formula, space group, system, theory, remark, result, experimental value
orthorhombic Pb₃O₄, "Pbam, no. 55", "Cu(Pb) center (site 2 of 2), 1 out of 12", HSE06, -, computed widest gap near the Fermi level 2.242 eV; computed gap between filled and empty levels 2.242 eV; net spin moment of the cell 1 μB; largest spin moment on one atom 0.718 μB, undoped Pb3O4 (P42/mbc): band gap = 2.1 eV (diffuse reflectance spectroscopy)
tetragonal InZnAu₁₄, "P4/mmm, no. 123", "neutral Bᵢ center, cell size N_atoms = 32", r2SCAN+SOC, -, density of states within about 0.4 eV of the Fermi level 0.294 states/eV per atom, -
Ba8Bi5Se, I-4, "neutral He interstitial, 28-atom cell", r2SCAN, -, density of states within about 0.4 eV of the Fermi level 0.644 states/eV per atom, -
Heusler AlCu₂Ti, -, "Ag(Cu) center, 1 out of 16", PBEsol, -, substitution energy 0.6 eV, -
Zr3HfO8, Pmm2, "neutral Hf interstitial, 24-atom cell, from the pure elements", LDA, doubtful: it includes the strain energy of another functional's geometry, defect formation energy 2.0 eV, -
orthorhombic Sn₂PbTe₃(1 0 0) surface, "Immm, no. 71", 11.2-Å-thick slab, HSEsol+SOC, doubtful, work function 4.5 eV, -
tetragonal WZr₂Si₂, "P4/mbm, no. 127", "neutral Vac(W) center, supercell size: 30 atoms, reference: pure elements", MS-B86bl, doubtful: it includes the strain energy of another functional's geometry, defect formation energy 2.1 eV, -
TiNbMnRu, F-43m, -, PBEsol, -, lowest optical phonon at the zone centre (negative if imaginary) 220.9 cm⁻¹, -
orthorhombic GaHg₂CsSe₄(0 0 1) surface, "I222, no. 23", 4.6-Å-thick slab, PBEsol, -, surface energy 0.1 J/m2, -
monoclinic Al₃Cu₂Ti, "Pm, no. 6", "neutral Vac(Cu) center (11-fold site), supercell size: 24 atoms, reference: pure elements", r2SCAN, -, defect formation energy 1.5 eV, -
rhombohedral In₅N₃As₂(112̄0) surface, "R3̄m, no. 166", 5.2-Å-thick slab, PBEsol, -, density of states within about 0.2 eV of the Fermi level 0.130 states/eV per atom, -
hexagonal ScSH(112̄0) surface, "P6̄m2, no. 187", 8.7-Å-thick slab, TASK, -, ionization energy 5.3 eV, -
tetragonal Cu₄Ag(1 1 0) surface, "I4/mmm, no. 139", 3.8-Å-thick slab, r2SCAN, -, work function 4.7 eV, -
LiNbO3-type PbZnO₃, -, "neutral Vac(Zn) center, supercell size: 40 atoms, reference: pure elements", PBEsol, -, defect formation energy 5.5 eV, -
hexagonal Mo₃VN₄, "P6̄m2, no. 187", -, r2SCAN-L, -, density of states within about 0.4 eV of the Fermi level 0.373 states/eV per atom, -
orthorhombic Au₂BaGeTe₄, "I222, no. 23", "Al(Ge) center, 1 out of 4", GAM, -, computed widest gap near the Fermi level 0.367 eV; computed gap between filled and empty levels 0.000 eV, -
tetragonal Ir₄La₂GeAs₃, "P4̄m2, no. 115", "Sn(Ge) center, 1 out of 4", r2SCAN, -, substitution energy 0.9 eV, -
tetragonal AuMgSb, "I4̄m2, no. 119", at a (001) biaxial strain of -2%, r2SCAN+D3(BJ), -, density of states within about 0.4 eV of the Fermi level 0.136 states/eV per atom, -
stannite ZnCu₂SiTe₄, "I4̄2m, no. 121", "Sb(Cu) center, 1 out of 8", GAM, -, substitution energy 2.4 eV, -
rhombohedral Y₈P₃Te₄Se, "R3̄m, no. 166", "Zr(Y) center (next to 3 P and 3 Te), 1 out of 16", optB88-vdW, doubtful: it includes the strain energy of another functional's geometry, substitution energy 1.2 eV, -
wurtzite-stannite HgAg₂GeS₄, -, -, MS0, -, onset of strong absorption (10 per μm) 2.281 eV; reflectance at 589 nm 24.57 %; refractive index at 589 nm 2.916; extinction coefficient at 589 nm 0.358; refractive index at 193 nm 2.221; extinction coefficient at 193 nm 1.350, -
low-cristobalite BeF₂(0 0 1) surface, -, 6.6-Å-thick slab, LDA, doubtful: it includes the strain energy of another functional's geometry, surface energy 0.9 J/m2, -
rhombohedral Ge₂Bi₂STe₄, "R3m, no. 160", "neutral Vac(Ge) center (next to 3 Te), cell size N_atoms = 36", LDA, doubtful, net spin moment of the cell 0.002 μB, -
trigonal AlCo₂Si₂, "P3̄m1, no. 164", "Ru(Co) center, 1 out of 12", HSE06, -, density of states within about 0.4 eV of the Fermi level 0.254 states/eV per atom, -